Calculated properties

* polar orthorhombic (Pca21) Hf0.5Zr0.5O2 with Al on 3.12% of the cation sites, Sc on 3.12% of the cation sites and compensating vacancies on 1.56% of the O sites, stress-free, one quasi-random Hf15Zr15AlScO63 cell, uniform polarization reversal with oxygen crossing the cation planes, through Pbcm: r2SCAN+rVV10 mean travel of the anions relative to the cations 0.744 Å, effective charge of an anion over its travel -2.02 e